Calculated properties

Within rev-vdW-DF2, SiClI3 adsorbed on Ni-terminated δ-Ni2Si(100) (axes b < a < c) (remark: some starts fell apart, so it may be short-lived) is found to have a shortest adsorbate-to-substrate I–Ni bond distance of 2.50 Å, a Cl–Si bond length in the adsorbate of 2.07 Å and a d_max(Si-I) within the adsorbate of 2.54 Å.